Computed values

reaction HfCpCl* → Hf(Cp)* + Cl* on Si-terminated HfSi(210) (axes b < c < a) by harmonic transition-state theory on r2SCAN+rVV10//rev-vdW-DF2 (remark: the same calculation in rev-vdW-DF2 missed its lab check on barriers; a lower minimum than the products' lies just after the saddle) => common logarithm of the rate constant of the back reaction in s⁻¹ per site, at 300 °C and unit coverages 9.9
β-Si3N4(0001) with 6.0 NH2 and 6.0 NH per nm², band of the antisymmetric N-H stretch of weakly hydrogen-bonded NH2 bonded to Hf and Si (the lower in wavenumber of 2 such; one mode per cell) at the reacting site after the step N-H* + N-HfCl3* → (N)2HfCl2* + HCl (earlier: HfCl4 binds at N-H and loses Cl as HCl), 1.5 nm² cell by DFT (PBEsol) (remark: not checked against measurements; another conformer than in r2SCAN+rVV10; the product may have lower forms) => IR intensity per cell with the field normal to the surface 11 km/mol
amorphous SrTiO3, reaction Sr-O + H2 → Sr-H + H-O of one molecule with one Sr-O bond, at the bond with the lowest transition state found by r2SCAN on r2SCAN+rVV10 geometries (remark: barely checked against measurements; a learned potential made the glass; probably about 0.2 eV too low, to judge by coupled cluster on molecules; the search is unsure in glasses with a metal; reducing the cations instead may be far more favourable; the attacked bond doesn't fully break; includes the molecule's move from another atom, where it may react more easily) => activation energy E$_a$ from the lowest-energy pre-reaction state at the bond 0.25 eV
grain boundary diffusion of Ca along the Σ5 (210)[001] symmetric tilt grain boundary in fcc Rh by DFT (r2SCAN) (remark: this method missed its lab check; may depend on the cell's width) => activation energy difference relative to bulk diffusion, along the easiest direction -0.36 eV, activation energy in the easiest direction minus the bulk value, plus the segregation energy -2.29 eV
monoclinic HfO2 (P21/c), Nb on Hf's site next to Sn on Hf's site, charge -2, spin 1/2, about C1 symmetry, nucleus: O with 3 Hf at 2.07 to 2.32 Å and 1 Nb at 2.27 Å, 2.27 Å from the atom with the most spin by DD-PBE0 on HSE06 geometries (remark: the sign means little, as η is near 1) => nuclear quadrupole coupling constant of ¹⁷O -1.21 MHz
clean ($\bar{1}$11) face of ZrO$_2$ in the monoclinic phase, surface Zr atom (bonded to 6 O, and to C of the adsorbate; 0.9 Å below the adsorbate-free surface's top heavy atom) beside intact adsorbed GaEt3, coverage = 0.75/nm2 by HSE06 ΔSCF on r2SCAN+rVV10 geometries (remark: its lab check passed, but had no case like this; its calibration, in a metal, may not carry over; less sure for a transition metal in a compound) => Zr 3d5/2 binding energy (referenced to the vacuum level of the adsorbate-free surface, calibrated to one measured line) 186.82 eV
HfF4(100), ligand transfer F* + AlH(CH3)2 → H* + AlF(CH3)2, which hands H to a top Hf atom (originally bonded to 6 F), 1.52 nm² cell by transition-state theory on r2SCAN+rVV10 (remark: this method missed its lab check on barriers; a higher saddle may lie on the way; a lower path may exist; the products lie above the transition state) => log10 of the rate coefficient in s⁻¹ for crossing the activation barrier from the adsorbed state, 150 °C 5.5, log10 of the rate coefficient in s⁻¹ for crossing the activation barrier from the adsorbed state, 250 °C 6.8, log10 of the rate coefficient in s⁻¹ for crossing the activation barrier from the adsorbed state, 350 °C 7.7
zinc-blende SiGe (F-43m), W on Si's site, an ordered alloy, charge 0, spin 1, about Td symmetry, nucleus: W with 4 Ge at 2.48 to 2.49 Å, part of the defect and with the most spin by PBEsol on HSE06 geometries (remark: transition-metal guests' couplings missed their lab check; the orbital term is left out, and may be large; the isotropic part lacks core polarization) => dipolar hyperfine constant T(¹⁸³W) (A∥ = A$_{iso}$ + 2T) 0.00 MHz
Si (Fd$\bar{3}$m), undissociated screw dislocation with interstitial Ar at its core,, Burgers vector 1/2⟨110⟩, line along ⟨110⟩, core structure: glide set, reconstructed with a double period, one defect per 15.4 Å of line by HSE06 on r2SCAN geometries (remark: not checked against measurements) => most stable charge state at the dislocation core with the Fermi level at mid-gap 0.00 e, stable q (bulk site, E$_F$ − E$_V$ = E$_g$/2) 0.00 e, bulk defect level (+2/+1) above E$_v$ 0.14 eV, bulk defect level (+1/0) above E$_v$ 0.29 eV
amorphous In-Ga-Zn oxide (In:Ga:Zn = 2:1:3), O atom (neighbours Zn at 1.89 Å (which has 5 O), Ga at 1.92 Å (4 O), Zn at 1.97 Å (4 O), In at 2.45 Å (6 O); 3.93 Å from the defect) at an O vacancy (charge +2; the missing O was bonded to 2 In, 1 Ga and 1 Zn; nearest metals In at 2.2 Å, Ga at 2.3 Å, In at 2.3 Å, Zn at 2.9 Å and Zn at 3.4 Å), 1 eV broadening, energy scale calibrated to ZnO's measured peak by r2SCAN with half a core hole (remark: not checked against measurements; a learned potential made the glass; includes a lasting rearrangement of the glass) => absolute height of the 1st of 3 peaks in the oxygen K-edge absorption spectrum 0.77 Mb, O K-edge XAS peak cross-section (peak 2 of 3) 1.21 Mb, maximum cross-section of the 3rd of 3 peaks in the O K-edge absorption spectrum 0.57 Mb
Ge-Ge bond breaking by HF in aqueous germanium etching (cluster model GeH$_2$(GeH$_3$)-GeH$_3$), 2 more waters included explicitly, 1 mol dm⁻³ etchant, proceeds directly with no adduct by B3LYP-D4/C-PCM (remark: this method missed its lab check; ωB97M-V's barriers for Ge and SiGe are far above those from measured etch rates) => Gibbs free energy increase at 25 °C between the two points that define the ωB97M-V barrier 182.6 kJ/mol
In-Ga-O in the amorphous phase (In:Ga at. ratio 1:5), Ga atom (bonded to 4 O at 1.83 to 1.91 Å) (the higher in coupling of 2 such), defect-free quenched configuration #5 by LAK on r2SCAN geometries (remark: such values missed their lab check; a learned potential made the glass) => C_Q(⁷¹Ga) 16.9 MHz
film of Hf$_{0.5}$Zr$_{0.5}$O$_2$ on SiO$_2$-covered Si(001), O atom (bonded to 1 Si at 1.63 Å, 1 Hf at 2.07 Å and 1 Zr at 2.29 Å; 2.3 Å from the defect's centre; 0.3 Å into the amorphous SiO2 from the SiO2/Hf0.5Zr0.5O2 interface nearest the channel's lower face) at an O vacancy (charge 0; 0.1 Å into the amorphous SiO2 from the SiO2/Hf0.5Zr0.5O2 interface nearest the channel's lower face) in a stack by PBEsol ΔSCF on HSE06 geometries (remark: atoms' shifts narrowly missed their lab check; one small model of the interface) => O 1s XPS peak shift on the binding-energy scale, measured from the mean position inside the defect-free amorphous SiO$_2$ covering the top of the channel -0.35 eV, initial-state part of the O 1s CLS referenced to the defect-free amorphous SiO$_2$ mean line on the channel's upper face 0.42 eV, final-state contribution to the O 1s core-level shift, referenced to the mean line in the defect-free amorphous SiO$_2$ on the channel's upper face -0.77 eV
HfC (Fm$\bar{3}$m), fully relaxed (111)[11$\bar{2}$] shear deformation by DFT (r2SCAN) (remark: past the first instability in r2SCAN) => E$_{strain}$ at shear strain γ = 21% 343.1 meV/atom, E$_{strain}$ at shear strain γ = 24.5% 457.9 meV/atom, E$_{strain}$ at shear strain γ = 28% 584.0 meV/atom, E$_{strain}$ at shear strain γ = 31.5% 719.9 meV/atom, E$_{strain}$ at shear strain γ = 35% 863.0 meV/atom, E$_{strain}$ at shear strain γ = 38.5% 1011.1 meV/atom
Ta (Im-3m), Pd on Ta's site at the 1/2⟨111⟩ screw dislocation, Burgers vector 1/2⟨111⟩, line along ⟨111⟩, one defect per 8.5 Å of line by DFT (PBEsol) => nearest-neighbor distance of Pd at the dislocation core 2.80 Å, net charge of Pd at the dislocation core from Löwdin population analysis 0.39 e, lowest-energy site to core center distance 5.8 Å, ΔV/V (Voronoi) of its most favorable site in the clean core -0.3 %
interstitial Ti in amorphous HfSiO$_4$, charge 0 e, most stable site in each amorphous cell, cell-averaged by DD-PBE0 on r2SCAN geometries (remark: not checked against measurements; a learned potential made the glass) => solution energy relative to an isolated Ti atom -3.66 eV
α-quartz SiO2(0001) with 9.7 geminal silanols per nm², ordered monolayer of the aminosilane C15H36N2Si (O-H* + R-SiMe2(NMe2) → O-SiMe2R* + HNMe2, R = 11-aminoundecyl), 3.25 molecules per nm², 2 per cell by r2SCAN+rVV10 on rev-vdW-DF2 geometries (remark: not checked against measurements) => grafting energy per molecule from the vapour onto the ungrafted surface (favourable when negative) -1.04 eV
Ga_Al defect near the interface between amorphous Al$_2$O$_3$ and the amorphous InGa$_3$Zn$_2$O$_8$ beneath it, 1.2 Å from interface 2 in a-Al$_2$O$_3$, coordinated by 4 O by hybrid DFT (HSE06) (remark: one site in one model) => total spin moment in charge state 0 0.00 Bohr magnetons, shortest bond distance from the Ga atom, to a neighbouring O, charge state 0 1.888 Å, q$_{IAO}$(Ga), charge state 0 1.10 e
orthorhombic Hf$_{0.5}$Zr$_{0.5}$O$_2$ capacitor with TiN(111) electrodes and an excess of 5.6 oxygen atoms per nm², O atom (bonded to 2 Hf at 1.99 to 2.21 Å and 2 Zr at 2.12 to 2.65 Å; 2.7 Å from the defect's centre; 4.0 Å into the orthorhombic Hf0.5Zr0.5O2 from the electrode's outer plane that the polarization points towards) at H on O's site (1.9 Å into the orthorhombic Hf0.5Zr0.5O2 from the electrode's outer plane that the polarization points towards) in a stack by r2SCAN ΔSCF (remark: atoms' shifts narrowly missed their lab check; one small model of the interface; the oxide has a head-to-head domain wall; the shift's zero is unsure by a few tenths of an eV) => O 1s core-level binding-energy shift relative to the mean line 3 to 5.5 Å from the metal in the defect-free orthorhombic Hf$_{0.5}$Zr$_{0.5}$O$_2$ -0.51 eV
interstitial O near the interface of amorphous SiO2 on amorphous InGaZnO4, 4.7 Å into the amorphous InGaZnO4 from interface 1, bonded to 1 In + 1 O + 1 Zn at charge +2, bonded to 1 Ga + 1 In + 1 Zn at charge -2 by hybrid DFT (HSE06) (remark: one site in one model) => total spin moment in charge state -1 1 Bohr magnetons, shortest bond distance from the O atom, to a neighbouring Zn, charge state -1 2.063 Å, q$_{IAO}$(O), charge state -1 -0.61 e, highest Hirshfeld atomic spin density, on O, q = -1 0.73 Bohr magnetons
Hf (P63/mmc), dissolved Ti by PBEsol on r2SCAN geometries (remark: the same calculation in r2SCAN missed its lab check on differences between solutes) => equilibrium activation enthalpy of vacancy-assisted diffusion, with its most stable site as the zero of energy 3.33 eV
I-elimination step SiI$_2$N(C(CH$_3$)(NCH$_3$))(CH$_3$)(ad) → SiIN(C(CH$_3$)(NCH$_3$))(CH$_3$)(ad) + I(ad) on the Co/Si termination of CoSi$_2$(110) by RPBE//rev-vdW-DF2 => activation barrier relative to the adsorbed reactant 0.36 eV
gaseous Si(tBu)Cl3, name: (tert-butyl)trichlorosilane by G0W0@ωB97X-D3(BJ)//ωB97X-D3(BJ) => E$_B$ of occupied level 7 (numbered from the HOMO, degenerate levels grouped) 13.6 eV, E$_B$ of occupied level 8 (numbered from the HOMO, degenerate levels grouped) 14.0 eV, E$_B$ of occupied level 9 (numbered from the HOMO, degenerate levels grouped) 14.7 eV, E$_B$ of occupied level 10 (numbered from the HOMO, degenerate levels grouped) 15.6 eV, E$_B$ of occupied level 11 (numbered from the HOMO, degenerate levels grouped) 16.0 eV, E$_B$ of occupied level 12 (numbered from the HOMO, degenerate levels grouped) 17.3 eV
gas-phase transition state leading from Rh(CH$_2$CHCH$_2$)(CO) and H$_2$S to the oxidative-addition product RhH(CH$_2$CHCH$_2$)(SH)(CO), via the spin-singlet route by ωB97X-D3(BJ) => breaking S–H bond length 1.87 Å, Mayer bond order (MBO) of the S–H bond being broken 0.32, Rh···S separation in the nascent bond 2.31 Å, MBO(Rh···S) for the bond being formed 0.80, Rh···H separation in the nascent bond 1.56 Å, MBO(Rh···H) for the bond being formed 0.68